Computed values

[r2SCAN+rVV10] initially clean ZrN(100) after adsorption of 4.8 O atoms per nm², 0.84 nm² surface cell (remark: a rebuilt layer, which a real surface needn't reach): work function = 3.67 eV, change in work function from the unmodified surface = 1.39 eV